| Formula | Space group | Theory | Remark | Residual resistivity per at.% of excess Hf (dilute limit, with Si vacancy as the compensating defect) [μΩ cm] | Residual resistivity per at.% of excess Si (dilute limit, with Si on Hf's site as the compensating defect) [μΩ cm] |
|---|---|---|---|---|---|
| Hf2Si | I4/mcm | r2SCAN + defect scattering theory | not checked against measurements | 35.0 | 28.6 |